Calculated properties

When the band of the antisymmetric C-H stretch of CH3 bonded to C (2 modes per cell) at the reacting site after the step O-H* + (O)2Hf(NEtMe)2* → (O)3Hf(NEtMe)* + HNEtMe (earlier: Hf(NEtMe)4 binds at O-H and loses NEtMe as HNEtMe, then the grafted group loses NEtMe as HNEtMe to another O-H) on OH-terminated amorphous SiO$_2$ (4.1 OH nm⁻²) (1.5 nm² per periodic cell) is calculated with PBEsol (remark: such values missed their lab check in r2SCAN+rVV10; one small patch, and a learned potential made the glass; the product may have lower forms), the intensity-weighted ⟨ν̃_harm⟩ is 3036 cm^-1.